First-principles data

PBEsol on r²SCAN geometries run on Pd_Ir in a-Ir₄₅Ta₅₅, averaged over sites (remark: not checked against measurements; a learned potential made the glass; only 2 sites gave a value; sites were chosen for an easy hop of the host's atom) finished: binding energy to a neighboring Ir vacancy (positive = attractive) = -0.01 eV, migration energy for exchange with a neighbouring Ir vacancy = 0.95 eV